Computed values

Silicon vacancies in 4H-silicon carbide (4H polytype, +2 charge state at the silicon h site) was studied in PBEsol (remark: from a small supercell, whose images affect the defect strongly; a lower structure may have been missed; this charge state may not be the stable one), where its d(vac–C) for the 4 C atoms closest to the vacancy equals 2.13 Å.